Computed values

Q: What does DFT (r2SCAN) give for a Zn atom (with a share of the trapped electrons; neighbours O at 1.97, 2.00 and 2.00 Å; nearest metal Zn at 2.35 Å; 4.81 Å from the defect) at interstitial H (charge -1; as a hydroxyl; nearest metals Zn at 2.4 Å, Zn at 2.5 Å, Zn at 2.6 Å, Zn at 2.6 Å and Zn at 2.8 Å) in amorphous gallium zinc oxide with an atomic Ga:Zn ratio of 1:5 (remark: a learned potential made the glass; it may ionize in a larger cell; metals trap two of the electrons, and in HSE06 such forms are almost never as stable as charge +1; includes a lasting rearrangement of the glass)?
A: The number of s electrons gained within the atom's sphere on introducing the defect is 0.09.

Task: estimate the DFT (r2SCAN) result for a Zn atom (with a share of the trapped electrons; neighbours O at 1.97, 2.07 and 2.14 Å; nearest metal In at 2.60 Å; 1.72 Å from the defect) at an O vacancy (charge 0; the missing O was bonded to 1 In and 2 Zn; nearest metals Zn at 1.7 Å, In at 1.8 Å, Zn at 2.4 Å, In at 3.5 Å and In at 3.5 Å) in amorphous indium zinc oxide with an atomic In:Zn ratio of 2:1 (remark: a learned potential made the glass; includes a lasting rearrangement of the glass).
Answer: number of s electrons gained within the atom's sphere on introducing the defect 0.07

Q: What does DFT (r2SCAN) give for a Zn atom (with a share of the trapped electrons; neighbours O at 1.98, 2.02 and 2.09 Å; nearest metal Ga at 2.37 Å; 3.27 Å from the defect) at interstitial H (charge -1; as a hydroxyl; nearest metals Ga at 2.4 Å, Ga at 2.4 Å, Ga at 2.6 Å, Ga at 2.9 Å and Ga at 3.0 Å) in amorphous gallium zinc oxide with an atomic Ga:Zn ratio of 2:1 (remark: a learned potential made the glass; metals trap two of the electrons; includes a lasting rearrangement of the glass)?
A: The number of s electrons gained within the atom's sphere on introducing the defect is 0.08.

Q: What does DFT (r2SCAN) give for an In atom (with a share of the trapped electrons; neighbours O at 2.17, 2.24, 2.26, 2.27 and 2.31 Å; nearest metal In at 3.09 Å; 1.74 Å from the defect) at an O vacancy (charge 0; the missing O was bonded to 2 In and 1 Ga; nearest metals In at 1.7 Å, In at 1.9 Å, Ga at 2.6 Å, Ga at 3.1 Å and Ga at 3.4 Å) in In-Ga-Zn oxide (amorphous, 3:2:1 metal atomic ratio) (remark: a learned potential made the glass)?
A: The number of s electrons gained within the atom's sphere on introducing the defect is 0.09.

Q: What does DFT (r2SCAN) give for an In atom (with a share of the trapped electrons; neighbours O at 2.20, 2.21, 2.28, 2.36 and 2.38 Å; nearest metal In at 2.85 Å; 2.12 Å from the defect) at an O vacancy holding one H (charge -1; as H on metal; the missing O was bonded to 2 In and 2 Zn; nearest metals In at 2.0 Å, Zn at 2.0 Å, In at 2.1 Å, Zn at 2.3 Å and Ga at 3.4 Å) in In-Ga-Zn oxide (amorphous, 2:1:2 metal atomic ratio) (remark: a learned potential made the glass; it may ionize in a larger cell; metals trap two of the electrons, and in HSE06 such forms are almost never as stable as charge +1)?
A: The number of s electrons gained within the atom's sphere on introducing the defect is 0.12.